At the HISS level, the (100) surface plane of MgCoGe in P4/nmm (slab thickness = 17.3 Å) shows a density of electronic states g(E) within roughly 0.2 eV on either side of the Fermi level of 0.331 states/eV per atom.

At the DFT (r2SCAN) level, Pd8SbP2 in C2/m shows a calculated bandgap energy of 0.00 eV.

At the DFT-PBEsol level, a (010) surface slab of Ca<sub>2</sub>MnO<sub>4</sub> (dicalcium manganate) (film thickness ~14 Å, plane indexed on the ordered lattice) shows a lattice parameter a of 3.090 Å, a lattice constant b of 5.641 Å, an avg. NN distance r<sub>NN</sub> of 2.001 Å and a thickness d from the bottommost to the topmost atom of 12.61 Å.

According to rVV10, a sheet of MgSn2O3 in Pmm2 (1 layer) (remark: doubtful) has an ionization energy of 4.57 eV.

According to hybrid DFT (HSE06), the (010) surface plane of CoNiCu<sub>4</sub> in Cm (slab thickness = 4.9 Å) (remark: doubtful: it includes the strain energy of another functional's geometry) has a surface energy per unit area of 1.61 J/m2.

At the DFT-PBEsol level, the (110) surface plane of WAlO<sub>4</sub> in C2/m (slab thickness = 9.7 Å) shows a calculated bandgap energy of 1.01 eV.

At the DFT (r2SCAN) level, the (10-10) surface plane of YbAuIn in P-62m (slab thickness = 20.2 Å) shows an avg. NN distance r<sub>NN</sub> of 2.915 Å, a film thickness (nucleus to nucleus) of 18.76 Å and a shortest interatomic distance of 2.831 Å.

According to DFT-PBEsol, the (110) surface plane of MgYAuAg in F-43m (slab thickness = 4.9 Å) has an avg. NN distance r<sub>NN</sub> of 2.817 Å, a film thickness (nucleus to nucleus) of 2.504 Å and a shortest interatomic distance of 2.785 Å.

At the PBEsol+D3(BJ) level, rhombohedral Ba2AuN(11-20) in R3m, #160 (6.0 Å slab) (remark: doubtful: it includes the strain energy of another functional's geometry) shows a surface energy per unit area of 0.91 J/m2.

According to PET-OMAD-S (machine-learned potential), a Sb atom occupying a Ge lattice site in Y<sub>3</sub>Al<sub>4</sub>Ge<sub>2</sub> in P31m (site fraction 1/6) has a substitutional energy of 0.34 eV.

According to vdW-DF-C09, a neutral Fe-on-Ti antisite (13-fold site) in Ti3Fe2Al in P4/mmm (24-atom cell) has a density of electronic states g(E) within roughly 0.4 eV on either side of the Fermi level of 0.851 states/eV per atom, a spin polarization P close to the Fermi level of 2.04 %, a M<sub>tot</sub> per cell of 3.535 μB and a largest on-site spin moment of 2.302 μB.

According to hybrid DFT (HSE06), the (100) surface plane of RaFAt in P4/nmm (slab thickness = 9.6 Å) has an electron affinity of 1.85 eV.